Within rev-vdW-DF2, the reaction 5 Ti(CH3)Cl3(g) + 54 SiH2I2(g) → Ti5Si3(s) + 36 SiHI3(g) + 15 SiH3Cl(g) + 11 H2(g) + 5 CH4(g) (remark: this method missed its lab check, putting depositions too far uphill) is found to have an electronic contribution to the reaction energy of -3.98 eV, a reaction free energy at 200 °C with each gas at 1 bar of -5.48 eV, a reaction free energy at 300 °C with each gas at 1 bar of -5.81 eV and a reaction free energy at 400 °C with each gas at 1 bar of -6.22 eV.
boundary diffusion of the substitutional-Si/Ni-site-vacancy pair along the Σ3 (111) symmetric tilt boundary with [1-10] tilt axis in CsCl-type NiAl was studied in RPBE (remark: not checked against measurements; a path might leave an antisite behind; a lower path may exist), where its activation energy for migration along [1-10] equals 1.93 eV and its activation energy for migration along [11-2] equals 1.93 eV.